PBEsol run on monoclinic Y2GeSiO7 (space group Cm, monoclinic), +2% equibiaxial strain in (001) finished: first-shell O bond distance (max.) = 1.762 Å, (001) out-of-plane strain = -2.352 %
PBEsol run on ZnSiO3 (space group Imm2) finished: first-shell O bond distance (max.) = 2.029 Å
PBE run on monoclinic HfO2 (space group P21/c), -2% biaxial strain in the (001) plane finished: first-shell O bond distance (max.) = 2.299 Å, (001) out-of-plane strain = 1.929 %
r2SCAN run on orthorhombic TiRu3O8 (space group Immm, orthorhombic), +0.8% equibiaxial strain in (001) finished: first-shell O bond distance (max.) = 2.023 Å, (001) out-of-plane strain = -0.404 %